| Formula | Symmetry | System | Method | Largest lasting moment of a d shell in the paramagnet [μB] | Largest instantaneous moment of a d shell [μB] |
|---|---|---|---|---|---|
| MnFe3Se4 | P-42m | In substituting for Mn, 1 in 4 | PBEsol+DMFT | 2.499 | 2.740 |
| Ag2PdCoF6(110) surface | P-1, triclinic | slab thickness = 9.6 Å | PBEsol+DMFT | 2.874 | 2.895 |